Computed values

Ni3Se2Te2V (space group Cmm2, No. 35), (001) face, half a layer of Ni termination above 2 Te and, on the other side, half a layer of Ni termination above 2 Se / r2SCAN meta-GGA / surface energy γ̄ (mean of top and bottom surfaces): 0.60 J/m^2 / azimuthally averaged mean surface stress (tensile > 0): 0.0 N/m
Ga0.9Sc0.1TaO4 (space group P2/c, No. 13), random solid solution / r2SCAN meta-GGA / average Ga–O nearest-neighbor distance: 1.99 Å / average Sc–O nearest-neighbor distance: 2.09 Å
AsCdGeP (space group Cc, No. 9), Tm substituting for Cd (Tm_{Cd}) / r²SCAN with HSE06 band edges (remark: further charges may be stable; 4f levels left out) / E(+/0) - E_VBM: 1.02 eV / E_CBM - E(+/0): 0.01 eV
PdSn4 (space group Ccce, No. 68) / r2SCAN meta-GGA / N(E_F) including spin-orbit coupling: 0.31 per eV per atom
SrGaAlS4 (space group P4/nbm), interstitial H / r²SCAN with HSE06 band edges / E(+/-) - E_VBM: 2.59 eV / E_CBM - E(+/-): 1.15 eV
Heusler AlCo2Nb (space group Fm-3m, No. 225), (100) face, half a layer of Co termination above NbAl / r2SCAN meta-GGA / electron work function: 4.2 eV
D022 titanium trialuminide, (112) face, TiAl3 termination above TiAl3 / r2SCAN meta-GGA / surface energy per unit area: 1.6 J/m^2
SnSr2 (space group Pnma, No. 62), La substituting for Sr (La_{Sr}), Wyckoff site 4c, atomic coordinates 0.15, 0.25, 0.57 / HSE06 hybrid DFT / E(+/0) - E_VBM: 0.59 eV / E_CBM - E(+/0): 0.00 eV
Bi2INdO4 (space group P4/mmm, No. 123), vacancy on the Nd sublattice (V_{Nd}) / r²SCAN with HSE06 band edges / ZPL position for electron capture by a center of charge -2: 1.46 eV / E_rel (e⁻ capture at q = -2): 0.98 eV / average vibrational quantum for electron capture by a centre of charge -2: 35 meV / HR factor S, lower limit (e⁻ capture, charge state -2): 27.8 / classical barrier height E_b for radiationless electron capture at defect charge -2: 0.06 eV
ordered Cd0.8Zn0.2Se (space group R3m, No. 160), vacancy on the Se sublattice (V_{Se}), Wyckoff position 3a (0, 0, 0.45) / r²SCAN+rVV10 with HSE06 band edges (remark: further charges may be stable) / ZPL position for electron capture by a center of charge +1: 0.86 eV / E_rel (e⁻ capture at q = +1): 1.17 eV / average vibrational quantum for electron capture by a centre of charge +1: 8 meV / HR factor S, lower limit (e⁻ capture, charge state +1): 147.1 / classical barrier height E_b for radiationless electron capture at defect charge +1: 0.02 eV
columbite titanium dioxide, Si substituting for Ti (Si_{Ti}), growth conditions giving the lowest defect formation energy / r²SCAN with HSE06 band edges / defect formation energy of the +2 charge state for E_F at the valence band edge: -0.13 eV / defect formation energy of the +1 charge state for E_F at the valence band edge: 0.28 eV / defect formation energy of the 0 charge state for E_F at the valence band edge: 1.04 eV
AlCo2Si2 (space group P-3m1, No. 164), neutral vacancy on the Co sublattice (V_{Co}), Co-rich / r2SCAN meta-GGA / energy of formation: 1.1 eV
wolframite indium tantalate (space group P2/c, No. 13), vacancy on the O sublattice (V_{O}), on the 4g position, fractional coordinates 0.24, 0.12, 0.6 / r²SCAN with HSE06 band edges (remark: further charges may be stable) / E(2+/0) - E_VBM: 3.26 eV / E_CBM - E(2+/0): 2.04 eV / E(0/-) - E_VBM: 4.75 eV / E_CBM - E(0/-): 0.55 eV / E(-/2-) - E_VBM: 4.92 eV / E_CBM - E(-/2-): 0.38 eV
B20 ruthenium monosilicide, neutral vacancy on the Ru sublattice (V_{Ru}), Ru-rich / r2SCAN meta-GGA / defect formation energy (no ionic relaxation): 2.31 eV / change in net magnetic moment: 0.0 μB
ClLuSe (space group Pmmn, No. 59) / r²SCAN+rVV10 / overall nucleus-to-nucleus thickness of the 2D sheet: 5.66 Å / center-to-center distance between adjacent layers in the bulk: 7.50 Å / closest atomic contact between neighboring layers: 3.79 Å
Co3Fe (space group Fm-3m, No. 225), isolated Mn solute atom / r2SCAN meta-GGA (remark: it replaces Co; with a chemical potential of 0.0 eV for the replaced atom) / enthalpy of solution from the pure element: -0.64 eV